First-principles data

Within TM, a Sc-for-Zr substitution (Sc_Zr) (7-fold site) in Zr₅InPb₃ (P6₃/mcm, hexagonal) (1 in every 20 substituted) (remark: doubtful: it includes the strain energy of another functional's geometry) is found to have a substitution energy of -0.11 eV.